DFT results

Calculations on potassium niobium bismuth oxide (K$_{3}$Nb$_{2}$BiO$_{9}$) (P$\bar{3}$m1, #164) with GGA-PBEsol yield a lowest Γ-point phonon frequency excluding acoustic modes (imaginary reported as negative) of 99.14 cm⁻¹, an average high-frequency dielectric constant of 6.055 and a directionally averaged long-wavelength refractive index of 2.461. Calculations on GaMgOP (Pca2$_{1}$, #29) with r²SCAN yield a lowest Γ-point phonon frequency excluding acoustic modes (imaginary reported as negative) of 94.28 cm⁻¹, an average high-frequency dielectric constant of 6.292 and a directionally averaged long-wavelength refractive index of 2.508. Calculations on zirconium sulfide (Zr$_{2}$S) (P6$_{3}$/mmc, #194) (+0.75% uniaxial strain along [0001]) with GGA-PBEsol yield a lowest Γ-point phonon frequency excluding acoustic modes (imaginary reported as negative) of 76.86 cm⁻¹. With HSE, we obtain for Ag3AsSe4 (P-43m) (-2.4% biaxial strain in the (111) plane) a lowest Γ-point phonon frequency excluding acoustic modes (imaginary reported as negative) of -26.36 cm⁻¹. Calculations on Ge2Si3C3 (P3m1) with GFN1-xTB (tight binding) yield a lowest Γ-point phonon frequency excluding acoustic modes (imaginary reported as negative) of 58.53 cm⁻¹. With GGA-PBEsol, we obtain for NbPtAl2 (P4/mmm) (-1.5% uniaxial strain along [001]) a lowest Γ-point phonon frequency excluding acoustic modes (imaginary reported as negative) of 92.07 cm⁻¹. Calculations on intermetallic MgNb$_{2}$Ni$_{3}$ (P4/mmm, #123) with GGA-PBEsol yield a lowest Γ-point phonon frequency excluding acoustic modes (imaginary reported as negative) of 96.78 cm⁻¹. Calculations on CaFH$_{3}$K$_{2}$ (Immm, #71) (-0.5% biaxial strain in the (001) plane) with PBEsol+D4 yield a lowest Γ-point phonon frequency excluding acoustic modes (imaginary reported as negative) of 69.35 cm⁻¹. With LDA, we obtain for ordered Hg$_{0.25}$Zn$_{0.75}$S$_{0.5}$Se$_{0.5}$ (Pm, #6) a lowest Γ-point phonon frequency excluding acoustic modes (imaginary reported as negative) of 30.61 cm⁻¹. Calculations on intermetallic YScZn$_{6}$ (P4/mmm, #123) with GGA-PBEsol yield a lowest Γ-point phonon frequency excluding acoustic modes (imaginary reported as negative) of 51.62 cm⁻¹, an e-ph resistivity at 300 K (I ∥ ab) of 16.26 μΩ-cm, a phonon-limited resistivity along the c axis at 300 K of 17.10 μΩ-cm, an e-ph coupling constant of 0.391 and an electron mean free path (EMFP) at 300 K of 8.172 nm. Calculations on CaGeN (P4/nmm) (+3% uniaxial strain along [001]) with r²SCAN yield a lowest Γ-point phonon frequency excluding acoustic modes (imaginary reported as negative) of 124.9 cm⁻¹. With PET-OMAD-S (machine-learned potential), we obtain for molybdenum disilicide (Cmcm, #63) a lowest Γ-point phonon frequency excluding acoustic modes (imaginary reported as negative) of 146.9 cm⁻¹.